Simulation summary

Compound	Symmetry	Functional	Formation energy [eV per atom]
HfSnP2Br2	Pm	PBE+D3(BJ)	-0.62